At the LDA (VWN) level, the 4H-silver (0001) surface (16.5 Å thick film) shows a density of states within about 0.2 eV of the Fermi energy of 0.293 states/eV per atom.